Calculated properties

r²SCAN run on PdRhSe3 (R-3) finished: imaginary part of the interband dielectric function at 3 eV = 15, imaginary part of the interband dielectric function at 5 eV = 3.7
HSE run on RbNaYCl5 (C2/c) finished: theoretical smallest direct band-gap energy Eg,dir = 6.26 eV, theoretical band gap with SOC = 6.26 eV
r²SCAN run on TiTa5W6 (Immm) finished: real part of the dielectric constant at a wavelength of 633 nm = -2.1, Im(ε) at 633 nm = 14
r2SCAN+U run on cobalt metagermanate (R-3) finished: 2p-projected electron count per O site in the occupied bands = 5.1, band center ε_2p − E_VBM of occupied O states = -3.45 eV
HSE run on Li2CaPbBr6 (R3) finished: theoretical smallest direct band-gap energy Eg,dir = 4.62 eV, theoretical band gap with SOC = 3.84 eV, theoretical lowest direct energy gap with spin–orbit effects = 3.95 eV
r2SCAN shifted to the HSE06 gap run on NaTbSiS4 (P21/m) finished: refractive index (589 nm, nearly ⊥ ab plane) = 2.25, refractive index at 589 nm for light polarized along b = 2.28, refractive index n at 10° from [100] (λ = 589 nm) = 2.34
HSE run on As2Te2O9 (Cc) finished: theoretical smallest direct band-gap energy Eg,dir = 4.59 eV, theoretical band gap with SOC = 4.37 eV, theoretical lowest direct energy gap with spin–orbit effects = 4.50 eV
r2SCAN+rVV10 run on Ba6SbAs2I3 (C2/m) finished: magnitude of the As quadrupole coupling constant = 22.6 MHz, position of the highest-frequency peak in the arsenic NQR spectrum = 11.3 MHz